Computed values

Crystal & Symmetry & Functional & Remark & E_f [eV per atom] \\
\hline
GaIn4As2Sb3 & I-4m2, no. 119 & vdW-DF2 & doubtful: it includes the strain energy of another functional's geometry & -0.1 \\